Crystal & Symmetry & Theory & Remark & Mixing energy relative to LuTeH and LuSeH in the P-6m2 structure [meV atom⁻¹] \\
\hline
Lu3Te2SeH3 & #155 & r²SCAN+rVV10 & doubtful: it includes the strain energy of another functional's geometry & 25.33 \\